DFT results

formula; space group; functional; result
VP2H8Br6; I4/m, no. 87; r2SCAN+rVV10; "mean Bader charge (V) 1.74 e; mean Bader charge (P) 2.60 e; mean Bader charge (H) -0.47 e; mean Bader charge (Br) -0.53 e"
C8H8Cu2Mo4N4O13; P-1; r2SCAN+rVV10; magnetic moment 0.0 μB/atom
La2Co3RuSi4; P-4m2, no. 115; r2SCAN meta-GGA; "field gradient Vzz (La) -10.4 ×10²¹ V/m²; field gradient's asymmetry (La) 0.18; quadrupole coupling size (La) 52.0 MHz; highest NQR line (La) 11.1 MHz; field gradient Vzz (Ru) 2.10 ×10²¹ V/m²; field gradient's asymmetry (Ru) 0.00"
ordered Cs0.25Rb0.5K0.25Cl; P2/m, no. 10; r2SCAN+rVV10; electron effective mass 0.44 m_e
Na3LaCe2S6; C2/m, no. 12; r2SCAN+rVV10; site moments (Ce) 0.99 μB
Pt2IrO6; C2/m; r2SCAN+rVV10; "mean Bader charge (Pt) 1.61 e; mean Bader charge (Ir) 1.78 e; mean Bader charge (O) -0.83 e"
Pd6Ag5Bi; Cmmm, no. 65; r2SCAN meta-GGA; "permittivity at 633 nm (ε1) -7.3; permittivity at 633 nm (ε2) 18"
FePS; Pmn2_1, no. 31; r2SCAN meta-GGA; "elastic constant (C11) 213 GPa; elastic constant (C12) 109 GPa; elastic constant (C13) 35.2 GPa; elastic constant (C22) 347 GPa; elastic constant (C23) 58.2 GPa; elastic constant (C33) 413 GPa"
TiV4Fe; C2/m; r2SCAN meta-GGA; "states at the Fermi level per eV per atom of its element (Ti 3d) 0.45; states at the Fermi level per eV per atom of its element (V 3d) 0.72; states at the Fermi level per eV per atom of its element (Fe 3d) 0.35"
MgSc2O4; Fd-3m, no. 227; r2SCAN meta-GGA; "elastic constant (C11) 236 GPa; elastic constant (C12) 116 GPa; elastic constant (C44) 98.5 GPa"
AsTeSe4; C2/m; r2SCAN+rVV10; bulk modulus 37 GPa
C15 ZrZn2; Fd-3m, no. 227; r2SCAN meta-GGA; "field gradient Vzz (Zr) 0.00 ×10²¹ V/m²; field gradient Vzz (Zn) 3.53 ×10²¹ V/m²; field gradient's asymmetry (Zn) 0.00; quadrupole coupling size (Zn) 10.4 MHz; highest NQR line (Zn) 3.12 MHz"